Computed values

formula  symmetry  system  functional  remark  result
tetragonal TaPdZn2  P4/mmm, No. 123  (110) face, film 4.1 angstroms in thickness  optB86b-vdW  doubtful: the k-mesh, or the interpolation on it, may be too coarse  density of states within about 0.2 eV of the Fermi level 0.727 states/eV per atom
Sc5Ti3N8  R-3m  In substituting for Sc (site 1 of 3), 10% In  r2SCAN+SOC  -  density of states within about 0.4 eV of the Fermi level 0.261 states/eV per atom